{"formula": "otherwise H-passivated Si(110) surface", "case": "reaction Ge2H6(g) → Ge2H5* + H* (dissociative adsorption) at two bonded surface atoms (bare Si and bare Si), 1.25 nm² slab cell", "xc": "HSE06-D3(BJ)//r2SCAN+rVV10 with a CCSD(T) cluster correction", "remark": "not checked against measurements", "adsorption energy before reaction (negative if bound) [eV]": -0.53}